Computed values

Task: estimate the the Bethe-Salpeter equation for an X-ray absorption spectrum (on r2SCAN's bands) result for NF3 [P6_3].
Answer: σ_abs at the first F K-edge XAS peak (BSE) 4.80 Mb

Task: estimate the the Bethe-Salpeter equation for an X-ray absorption spectrum (on r2SCAN's bands) result for BaGa(BO3)F2 [P6_3/m].
Answer: σ_abs at the first F K-edge XAS peak (BSE) 0.80 Mb

Q: What does the Bethe-Salpeter equation for an X-ray absorption spectrum (on r2SCAN's bands) give for CF4 phase II (remark: at one of F's 2 sites)?
A: The σ_abs at the first F K-edge XAS peak (BSE) is 3.77 Mb.

Task: estimate the the Bethe-Salpeter equation for an X-ray absorption spectrum (on r2SCAN's bands) result for XeF2 [I4/mmm].
Answer: σ_abs at the first F K-edge XAS peak (BSE) 2.65 Mb

Q: What does the Bethe-Salpeter equation for an X-ray absorption spectrum (on r2SCAN's bands) give for bcc SF6?
A: The σ_abs at the first F K-edge XAS peak (BSE) is 2.91 Mb.

Q: What does the Bethe-Salpeter equation for an X-ray absorption spectrum (on r2SCAN's bands) give for GaCCl6F [P-1] (element: F)?
A: The σ_abs at the first F K-edge XAS peak (BSE) is 1.53 Mb.

Task: estimate the the Bethe-Salpeter equation for an X-ray absorption spectrum (on r2SCAN's bands) result for OF [C2/c].
Answer: σ_abs at the first F K-edge XAS peak (BSE) 4.19 Mb

Task: estimate the the Bethe-Salpeter equation for an X-ray absorption spectrum (on r2SCAN's bands) result for NO2F [Cmcm].
Answer: σ_abs at the first F K-edge XAS peak (BSE) 3.77 Mb

Task: estimate the the Bethe-Salpeter equation for an X-ray absorption spectrum (on r2SCAN's bands) result for OF2 [Imm2].
Answer: σ_abs at the first F K-edge XAS peak (BSE) 5.37 Mb